crystal & space group & case & functional & remark & absolute Seebeck coefficient S(T = 300 K) at doping level N = 1e+18 cm⁻³ [uV/K] & absolute Seebeck coefficient S(T = 300 K) at doping level N = 1e+19 cm⁻³ [uV/K] & absolute Seebeck coefficient S(T = 300 K) at doping level N = 1e+20 cm⁻³ [uV/K] & absolute Seebeck coefficient S(T = 300 K) at doping level N = 1e+21 cm⁻³ [uV/K] \\
\hline
half-Heusler HfRhSb & F-43m & mobile holes (h⁺) & HSE06+SOC & - & 524 & 328 & 154 & 41 \\
talc-1A (Mg3Si4O10(OH)2) & - & mobile holes (h⁺) & HSE06+SOC & The holes are so heavy that they may hop rather than move in bands, which the calculation assumes & 756 & 558 & 362 & 180 \\